Rh3Si in P4/mmm
functional: DFT (r2SCAN)
magnetic moment: 0.4 μB per atom

VTiTaO6 in P4_2nm
functional: LC-ωPBE
magnetic moment: 0.2 μB per atom

FeAuNi in I4mm
functional: BLYP
magnetic moment: 1.1 μB per atom

VTe2 in P-3m1, +1.2% [1-100]/[0001] shear strain
functional: r2SCAN+D3(BJ)
remark: doubtful: the cells may be in different spin or electronic states, so their differences needn't come from the stated change
magnetic moment: 0.4 μB per atom